First-principles data

Q: What does r2SCAN+rVV10 give for tricarbonyl(2,3-dimethylbutadiene)ruthenium adsorbed on a full inhibitor layer of ethanol (bound by EtOH → C2H5O* + ½ H2; 4.7 per nm²) on bare Cu(111) slab (1.48 nm² cell) (remark: not checked against measurements)?
A: The adsorption energy for molecular (undissociated) adsorption, negative if favorable is -0.48 eV.

Task: estimate the harmonic transition-state theory on r2SCAN+rVV10//rev-vdW-DF2 result for bond scission in CH3CH2CH2* yielding CH3CH2CH* + H* on hexagonal MoSi2(10-11) terminated by Si atoms (remark: the same calculation in rev-vdW-DF2 missed its lab check on barriers).
Answer: log10 of the forward rate constant in s⁻¹ at 200 °C 5.3, log10 of the forward rate constant in s⁻¹ at 300 °C 6.5, log10 of the forward rate constant in s⁻¹ at 400 °C 7.4 and log10 of the reverse reaction rate per site in s⁻¹ at unit coverages and 300 °C 4.5